* AlRu7 in Fm-3m: PBEsol arithmetic mean of the Voigt and Reuss shear moduli 154.6 GPa, E_Hill 396.0 GPa, elastic constant C11 449.1 GPa, elastic constant C12 227.4 GPa, elastic constant C44 193.2 GPa, Poisson's ratio (Voigt–Reuss–Hill average) 0.281
* W3ReSe7Te in P3m1: r2SCAN+D3(BJ) bulk elastic modulus 50 GPa
* C14H6Mn2O6 in P-1, under 1.5 GPa pressure: LDA+U computed energy gap 2.77 eV
* SrCa3O12 in C2: LDA (remark: doubtful: it includes the strain energy of another functional's geometry) ΔHf -1.77 eV per atom